Task: estimate the G0W0 from r²SCAN (with r²SCAN's spin-orbit coupling added) result for tetragonal InRbTe2 (I4/mcm, tetragonal).
Answer: lowest direct bandgap relative to the fundamental bandgap (one-shot GW with spin-orbit interaction) 0.53 eV

Task: estimate the G0W0 from r²SCAN (with r²SCAN's spin-orbit coupling added) result for triclinic RuSi4P4 (P1, triclinic).
Answer: lowest direct bandgap relative to the fundamental bandgap (one-shot GW with spin-orbit interaction) 0.44 eV

Q: What does G0W0 from r²SCAN give for Sc2TiO5 (Cmc21)?
A: The lowest direct bandgap relative to the fundamental bandgap (one-shot GW with spin-orbit interaction) is 0.04 eV.

Task: estimate the G0W0 from r²SCAN (with r²SCAN's spin-orbit coupling added) result for SrZnO2 (Pnma).
Answer: lowest direct bandgap relative to the fundamental bandgap (one-shot GW with spin-orbit interaction) 0.00 eV